First-principles data

nickel gallium sulfide, isolated sheet by DFT-r2SCAN -> electron affinity χ 3.71 eV